Calculated properties

- Ga2Al3P4As (Imm2), at 4 GPa: HSE computed smallest direct gap 2.188 eV
- CuSiPS (No. 160), in the unit cell of CuSiAsS: B3PW91 computed smallest direct gap 1.676 eV
- Cs3Rb2CuSb2 (No. 166), +3% shear deformation between [0001] and [11-20]: HISS computed smallest direct gap 2.100 eV
- Au2HgSiS2Se2 (No. 5), in the unit cell of Ag2HgSiS2Se2: rev-vdW-DF2 computed smallest direct gap 1.236 eV
- Li4CuNBrCl (No. 44), -0.5% (010) biaxial strain: HSE computed smallest direct gap 2.383 eV
- LiTiRhPb (No. 216), uniaxial [001] strain of +0.5%: DD-RSH-CAM computed smallest direct gap 1.812 eV
- MgBeZn2S4 (R3m): LDA+U computed smallest direct gap 3.181 eV
- BaGeAs2O8 (C2/m): HSE12s computed smallest direct gap 5.620 eV
- RbLiCdO2 (No. 156): WC computed smallest direct gap 1.166 eV
- Li2Tl2STe3 (C2), +1% biaxial strain in the (001) plane, other dimensions held: DD-r2SCANH+SOC computed smallest direct gap 1.360 eV
- GeO2 (No. 33): DSH computed smallest direct gap 8.412 eV; vs experiment: GeO2 (rutile, P42/mnm): band gap = 4.68 eV
- Ba4Zn3HgAs4 (No. 1): r²SCAN computed smallest direct gap 0.933 eV
- Ga2PAs (No. 31): MS-B86bl computed smallest direct gap 1.240 eV; vs experiment: GaP0.5As0.5 (alloy, F-43m): smallest direct gap = 2.04 eV (polycrystal, 1e+17 carriers per cm³, 300 K, electroreflectance)
- Mg2AgAlSe4 (I-42m), +2.4% biaxial strain in the (001) plane: HSE computed smallest direct gap 2.826 eV, energy relative to the unstrained cell 4.320 meV/atom, mean in-plane stress, positive in tension 1.113 GPa
- Zn2SeTe (No. 156), under an applied pressure of 0.5 GPa: GGA-PBEsol computed smallest direct gap 0.509 eV; vs experiment: ZnSe0.5Te0.5 (alloy, F-43m) at ambient pressure: band gap = 2.12 eV
- In4BAs5 (No. 44): HSE computed smallest direct gap 0.364 eV, hole mass (harmonic mean over directions) 0.063 m_e
- Y2Sc2AlN5 (No. 160), uniaxial [1-100] strain of -2%: evGW0@r2SCAN computed smallest direct gap 1.694 eV
- HfS2 (R-3m), -1% uniaxial strain along [0001]: vdW-DF-C09 computed smallest direct gap 1.749 eV
- CsKZrF6 (No. 149), -4.5% (10-10) biaxial strain: DFT-LDA computed smallest direct gap 6.662 eV
- InGa4As5 (No. 160): HISS computed smallest direct gap 1.164 eV; vs experiment: Ga0.8In0.2As (alloy, F-43m): band gap = 1.13 eV (film, 300 K, direct; epitaxial single crystal on (100) GaAs, n = 1e17-1e18 cm-3, electroreflectance)
- Pb3SnS4 (No. 38), +1.6% (001) biaxial strain: HSE computed smallest direct gap 1.523 eV
- Cd5S4Se (R3m): PBEsol+D3(BJ) computed smallest direct gap 0.862 eV
- Cd3Se2Te (No. 44): r²SCAN computed smallest direct gap 0.914 eV
- LuInTe2 (R3m): HSE computed smallest direct gap 1.859 eV